First-principles data

With r2SCAN+rVV10, we obtain for tetragonal (P42/nmc) ZrO2 with Ca on 6.25% of the cation sites and Ta on 12.5% of the cation sites (stress-free, one quasi-random Zr26Ta4Ca2O64 cell) (remark: the cell is held, and may deform if free) an effective polar phonon frequency of 179 cm-1.